When the (001) surface of ThPt2 [I4/mmm] (7.2 Å film) is calculated with SOGGA, the surface energy σ is 1.24 J m⁻². When zinc-blende ZnPo(110) (15.5 Å slab) is calculated with r²SCAN, the surface energy σ is 0.25 J m⁻². When tetragonal Nb3Ir4Zn(110) [P4/mmm, No. 123] (10.1 Å slab) is calculated with HSE12 (remark: doubtful: it includes the strain energy of another functional's geometry), the surface energy σ is 2.82 J m⁻². We ran GGA-PBEsol on rhombohedral BeCd2ZnS4(11-20) [R3m, No. 160] (7.7 Å slab) and found that its surface energy σ is 0.31 J m⁻². When hexagonal TaAgS2(10-10) [P63/mmc, No. 194] (14.2 Å slab) is calculated with HISS+SOC (remark: doubtful: it includes the strain energy of another functional's geometry), the surface energy σ is 1.13 J m⁻². When the (100) surface of AgSn [I4/m] (10.6 Å film) is calculated with GAM (remark: doubtful: it includes the strain energy of another functional's geometry), the surface energy σ is 0.34 J m⁻². We ran SevenNet-0 (machine-learned potential) on hexagonal Pd2AgZn6(10-10) [P-62m, No. 189] (6.4 Å slab) and found that its surface energy σ is 0.99 J m⁻². When the (001) surface of ZrTaSi [I4/mmm] (21.9 Å film) is calculated with LDA (remark: doubtful: it includes the strain energy of another functional's geometry), the surface energy σ is 1.98 J m⁻². We ran PET-OMAD-S (machine-learned potential) on monoclinic Cd2HgSeTe2(010) [Cm, No. 8] (9.0 Å slab) and found that its surface energy σ is 0.23 J m⁻². When rhombohedral Pt2PdNi4(11-20) [R3m, No. 160] (6.6 Å slab) is calculated with r²SCAN, the surface energy σ is 2.03 J m⁻². When tetragonal Ta2WO6(001) [P42/mnm, No. 136] (16.9 Å slab) is calculated with HSE06 (remark: doubtful: it includes the strain energy of another functional's geometry), the surface energy σ is 1.88 J m⁻². We ran rev-vdW-DF2 on tetragonal AuCu(100) [I41/amd, No. 141] (11.3 Å slab) (remark: doubtful: it includes the strain energy of another functional's geometry) and found that its surface energy σ is 1.48 J m⁻². We ran PET-MAD-S 1.6 (machine-learned potential) on tetragonal Tl4InBr5(100) [I4/m, No. 87] (5.2 Å slab) and found that its surface energy σ is 0.14 J m⁻². When cubic PtBiSb(001) [P213, No. 198] (6.6 Å slab) is calculated with GAM (remark: doubtful: it includes the strain energy of another functional's geometry), the surface energy σ is 0.35 J m⁻². When orthorhombic CdHg2SeTe2(010) [Cmc21, No. 36] (3.9 Å slab) is calculated with GGA-PBEsol, the surface energy σ is 0.18 J m⁻². When tetragonal RuNi2Al3(101) [P4/mmm, No. 123] (8.4 Å slab) is calculated with GGA-PBEsol, the surface energy σ is 2.64 J m⁻².